First-principles data

Sc2InAl2 (No. 127) was studied in DFT-r2SCAN, where its electrons per atom (filled shells, Sc 3d) equals 2.0, its band centre from the Fermi level (filled shells, Sc 3d) equals -1.55 eV, its electrons per atom (filled shells, In 5s) equals 1.1, its band centre from the Fermi level (filled shells, In 5s) equals -5.98 eV, its electrons per atom (filled shells, In 5p) equals 2.2 and its band centre from the Fermi level (filled shells, In 5p) equals -2.94 eV.
Within DFT-r2SCAN, NbW6Mo5 (No. 71) is found to have an electrons per atom (filled shells, Nb 4d) of 4.3, a band centre from the Fermi level (filled shells, Nb 4d) of -2.74 eV, an electrons per atom (filled shells, W 5d) of 4.8, a band centre from the Fermi level (filled shells, W 5d) of -2.94 eV, an electrons per atom (filled shells, Mo 4d) of 5.2 and a band centre from the Fermi level (filled shells, Mo 4d) of -2.99 eV.
Within r²SCAN+rVV10, BaH2S8 (No. 2) is found to have an electrons per atom (filled shells, Ba 5p) of 6.0, a band centre from the valence band top (filled shells, Ba 5p) of -12.67 eV, an electrons per atom (filled shells, H 1s) of 0.6, a band centre from the valence band top (filled shells, H 1s) of -5.82 eV, an electrons per atom (filled shells, S 3p) of 4.3 and a band centre from the valence band top (filled shells, S 3p) of -3.38 eV.
Within DFT-r2SCAN, La5Si2C2 (No. 55) is found to have an electrons per atom (filled shells, C 2p) of 3.0 and a band centre from the Fermi level (filled shells, C 2p) of -3.89 eV.
Within r²SCAN+rVV10, Tl3InF4 (No. 31) is found to have an electrons per atom (filled shells, Tl 6s) of 1.7, a band centre from the valence band top (filled shells, Tl 6s) of -4.28 eV, an electrons per atom (filled shells, Tl 6p) of 0.7, a band centre from the valence band top (filled shells, Tl 6p) of -4.30 eV, an electrons per atom (filled shells, In 5s) of 1.3 and a band centre from the valence band top (filled shells, In 5s) of -2.50 eV.
YRuGe2 (No. 71) was studied in DFT-r2SCAN, where its electrons per atom (filled shells, Ge 4p) equals 2.7 and its band centre from the Fermi level (filled shells, Ge 4p) equals -2.97 eV.
Within DFT-r2SCAN, CaScRh2 (No. 123) is found to have an electrons per atom (filled shells, Sc 3d) of 1.7, a band centre from the Fermi level (filled shells, Sc 3d) of -2.37 eV, an electrons per atom (filled shells, Rh 4d) of 8.7 and a band centre from the Fermi level (filled shells, Rh 4d) of -2.10 eV.
Within DFT-r2SCAN, Ba6AuZn5 (No. 65) is found to have an electrons per atom (filled shells, Ba 5p) of 6.0, a band centre from the Fermi level (filled shells, Ba 5p) of -14.11 eV, an electrons per atom (filled shells, Au 5d) of 9.9, a band centre from the Fermi level (filled shells, Au 5d) of -4.37 eV, an electrons per atom (filled shells, Zn 3d) of 10 and a band centre from the Fermi level (filled shells, Zn 3d) of -7.21 eV.
Within r²SCAN+rVV10, elpasolite Cs2AgSbCl6 is found to have an electrons per atom (filled shells, Sb 5p) of 2.0, an electrons per atom (filled shells, Cl 3p) of 5.6 and a band centre from the valence band top (filled shells, Cl 3p) of -3.37 eV.
NaBaTaSe4 (No. 11) was studied in r²SCAN+rVV10, where its electrons per atom (filled shells, Ba 5p) equals 6.0, its band centre from the valence band top (filled shells, Ba 5p) equals -12.59 eV, its electrons per atom (filled shells, Ta 5d) equals 3.7, its electrons per atom (filled shells, Se 4p) equals 4.8 and its band centre from the valence band top (filled shells, Se 4p) equals -1.81 eV.
Within DFT-r2SCAN, Y2NiGa3 (P3m1) is found to have an electrons per atom (filled shells, Ga 4p) of 2.3 and a band centre from the Fermi level (filled shells, Ga 4p) of -2.53 eV.
Ba3GdScS6 (No. 167) was studied in r²SCAN+rVV10, where its electrons per atom (filled shells, Ba 5p) equals 6.0, its band centre from the valence band top (filled shells, Ba 5p) equals -11.79 eV, its electrons per atom (filled shells, Gd 5d) equals 1.9, its electrons per atom (filled shells, Gd 4f) equals 7.1, its band centre from the valence band top (filled shells, Gd 4f) equals -3.90 eV and its electrons per atom (filled shells, Sc 3d) equals 1.6.
Na3ScSb2Se6 (No. 12) was studied in r²SCAN+rVV10, where its electrons per atom (filled shells, Sc 3d) equals 1.6, its electrons per atom (filled shells, Sb 5s) equals 1.9, its band centre from the valence band top (filled shells, Sb 5s) equals -8.22 eV, its electrons per atom (filled shells, Sb 5p) equals 2.4, its electrons per atom (filled shells, Se 4p) equals 4.8 and its band centre from the valence band top (filled shells, Se 4p) equals -2.59 eV.
Within DFT-r2SCAN, Y2IrIn8 (No. 123) is found to have an electrons per atom (filled shells, In 5p) of 2.0 and a band centre from the Fermi level (filled shells, In 5p) of -3.40 eV.
Within DFT-r2SCAN, Ca2RhIrSi2 (No. 72) is found to have an electrons per atom (filled shells, Rh 4d) of 8.5, a band centre from the Fermi level (filled shells, Rh 4d) of -3.35 eV, an electrons per atom (filled shells, Ir 5d) of 8.2, a band centre from the Fermi level (filled shells, Ir 5d) of -3.73 eV, an electrons per atom (filled shells, Si 3p) of 3.3 and a band centre from the Fermi level (filled shells, Si 3p) of -3.52 eV.
V6O7F5 (No. 1) was studied in r²SCAN+U, where its electrons per atom (filled shells, V 3d) equals 3.0, its band centre from the valence band top (filled shells, V 3d) equals -2.70 eV, its electrons per atom (filled shells, O 2p) equals 4.9, its band centre from the valence band top (filled shells, O 2p) equals -4.26 eV, its electrons per atom (filled shells, F 2p) equals 5.6 and its band centre from the valence band top (filled shells, F 2p) equals -6.74 eV.
PbN2Cl2 (No. 12) was studied in r²SCAN+rVV10, where its electrons per atom (filled shells, Pb 6s) equals 2.0, its band centre from the valence band top (filled shells, Pb 6s) equals -5.77 eV, its electrons per atom (filled shells, Pb 6p) equals 1.0, its band centre from the valence band top (filled shells, Pb 6p) equals -2.48 eV, its electrons per atom (filled shells, N 2p) equals 3.0 and its band centre from the valence band top (filled shells, N 2p) equals -4.65 eV.
Within DFT-r2SCAN, Ba3Cu2In9 (No. 71) is found to have an electrons per atom (filled shells, In 5p) of 2.4 and a band centre from the Fermi level (filled shells, In 5p) of -2.56 eV.
Zr2NiSi2 (No. 12) was studied in DFT-r2SCAN, where its electrons per atom (filled shells, Zr 4d) equals 3.2, its band centre from the Fermi level (filled shells, Zr 4d) equals -2.32 eV, its electrons per atom (filled shells, Ni 3d) equals 8.9, its band centre from the Fermi level (filled shells, Ni 3d) equals -2.49 eV, its electrons per atom (filled shells, Si 3p) equals 3.0 and its band centre from the Fermi level (filled shells, Si 3p) equals -3.54 eV.
La6CuIn2 (No. 189) was studied in DFT-r2SCAN, where its electrons per atom (filled shells, La 5d) equals 2.2, its band centre from the Fermi level (filled shells, La 5d) equals -1.16 eV, its electrons per atom (filled shells, La 4f) equals 0.1, its band centre from the Fermi level (filled shells, La 4f) equals -0.80 eV, its electrons per atom (filled shells, Cu 3d) equals 9.6 and its band centre from the Fermi level (filled shells, Cu 3d) equals -3.36 eV.
Within DFT-r2SCAN, ScZrIn3 (P21/c) is found to have an electrons per atom (filled shells, In 5p) of 2.2 and a band centre from the Fermi level (filled shells, In 5p) of -2.76 eV.
Li2BaGeTeS3 (No. 8) was studied in r²SCAN+rVV10, where its electrons per atom (filled shells, Ba 5p) equals 6.0, its band centre from the valence band top (filled shells, Ba 5p) equals -12.33 eV, its electrons per atom (filled shells, Ge 4s) equals 1.2, its band centre from the valence band top (filled shells, Ge 4s) equals -9.71 eV, its electrons per atom (filled shells, Ge 4p) equals 2.3 and its electrons per atom (filled shells, Te 5s) equals 1.8.
Na3LiBe2H8 (P-3m1) was studied in DFT-r2SCAN, where its electrons per atom (filled shells, H 1s) equals 1.2 and its band centre from the valence band top (filled shells, H 1s) equals -1.87 eV.
Within DFT-r2SCAN, SrPd4SbAs2 (No. 123) is found to have an electrons per atom (filled shells, As 4s) of 1.7, a band centre from the Fermi level (filled shells, As 4s) of -11.64 eV, an electrons per atom (filled shells, As 4p) of 3.8 and a band centre from the Fermi level (filled shells, As 4p) of -3.85 eV.
Within r²SCAN+rVV10, Hg3Se2S (No. 9) is found to have an electrons per atom (filled shells, Hg 5d) of 10, a band centre from the Fermi level (filled shells, Hg 5d) of -6.66 eV, an electrons per atom (filled shells, Se 4p) of 5.0, a band centre from the Fermi level (filled shells, Se 4p) of -2.58 eV, an electrons per atom (filled shells, S 3p) of 5.0 and a band centre from the Fermi level (filled shells, S 3p) of -3.01 eV.
Within r²SCAN+rVV10, BaY2PdSe4 (No. 63) is found to have an electrons per atom (filled shells, Ba 5p) of 6.0, a band centre from the valence band top (filled shells, Ba 5p) of -13.38 eV, an electrons per atom (filled shells, Y 4d) of 1.9, an electrons per atom (filled shells, Pd 4d) of 9.4, a band centre from the valence band top (filled shells, Pd 4d) of -2.30 eV and an electrons per atom (filled shells, Se 4p) of 4.9.
Li3SrMnN3 (No. 148) was studied in DFT-r2SCAN, where its electrons per atom (filled shells, Mn 3d) equals 5.2, its band centre from the valence band top (filled shells, Mn 3d) equals -3.18 eV, its electrons per atom (filled shells, N 2p) equals 4.5 and its band centre from the valence band top (filled shells, N 2p) equals -2.82 eV.
VMn3Ga2C2 (No. 156) was studied in DFT-r2SCAN, where its electrons per atom (filled shells, Ga 4p) equals 2.3, its band centre from the Fermi level (filled shells, Ga 4p) equals -3.82 eV, its electrons per atom (filled shells, C 2p) equals 3.4 and its band centre from the Fermi level (filled shells, C 2p) equals -5.18 eV.
Within r²SCAN+rVV10, Rb2HgCl4 (No. 11) is found to have an electrons per atom (filled shells, Rb 4p) of 6.0, a band centre from the valence band top (filled shells, Rb 4p) of -8.83 eV, an electrons per atom (filled shells, Hg 5d) of 10, a band centre from the valence band top (filled shells, Hg 5d) of -5.29 eV, an electrons per atom (filled shells, Cl 3p) of 5.7 and a band centre from the valence band top (filled shells, Cl 3p) of -1.23 eV.
Within r²SCAN+rVV10, Ba2AgZrTe5 (No. 36) is found to have an electrons per atom (filled shells, Te 5s) of 1.8, a band centre from the Fermi level (filled shells, Te 5s) of -10.49 eV, an electrons per atom (filled shells, Te 5p) of 4.8 and a band centre from the Fermi level (filled shells, Te 5p) of -1.98 eV.
Within DFT-r2SCAN, Y8Si5As (I-4) is found to have an electrons per atom (filled shells, As 4p) of 3.9 and a band centre from the Fermi level (filled shells, As 4p) of -3.33 eV.
EuLu2O4 (No. 62) was studied in DFT-r2SCAN, where its electrons per atom (filled shells, Eu 5d) equals 0.9, its band centre from the valence band top (filled shells, Eu 5d) equals -5.59 eV, its electrons per atom (filled shells, Eu 4f) equals 6.9, its band centre from the valence band top (filled shells, Eu 4f) equals -0.17 eV, its electrons per atom (filled shells, Lu 5d) equals 1.2 and its band centre from the valence band top (filled shells, Lu 5d) equals -5.95 eV.